Simulation summary

1. Ga$_{2}$AlP$_{2}$As in P3m1, uniaxial [1-100] strain of +2%, laterally clamped: PBEsol strain energy per atom 3.739 meV atom⁻¹, uniaxial stress (+ tensile, − compressive) 2.911 GPa
2. Mo$_{2}$S$_{3}$Se, ultrathin sheet, isotropic in-plane strain of +0.5%: GFN1-xTB (tight binding) strain energy per atom 0.517 meV atom⁻¹, mean in-plane 2D stress (positive = tensile) 0.516 N/m
3. YSc$_{2}$In$_{2}$N$_{5}$ in Immm, (001) plane strained biaxially by -0.8%: MACE-MPA-0+D3(BJ) (machine-learned potential) strain energy per atom 2.040 meV atom⁻¹, mean biaxial stress (tension positive) -3.308 GPa
4. HfTiN$_{2}$ in P4/mmm, (001) plane strained biaxially by +1%: PET-OMAD-S (machine-learned potential) strain energy per atom 4.258 meV atom⁻¹, mean biaxial stress (tension positive) 6.382 GPa